crystal  case  theory  remark  ⁹⁵Mo principal hyperfine coupling constant of smallest magnitude [MHz]  ⁹⁵Mo principal hyperfine coupling constant of intermediate magnitude [MHz]  ⁹⁵Mo principal hyperfine coupling constant of largest magnitude [MHz]  core-polarisation component of the molybdenum-95 isotropic hyperfine interaction [MHz]
gallium(III) nitride (GaN)  Mo-for-Ga substitution (Mo_Ga), charge +2, spin 1/2, about Cs symmetry, nucleus: Mo with 4 N at 1.90 to 1.93 Å, part of the defect and with the most spin  HSE  transition-metal guests' couplings missed their lab check; the orbital term is left out, and may be large  37.6  37.7  128  16.8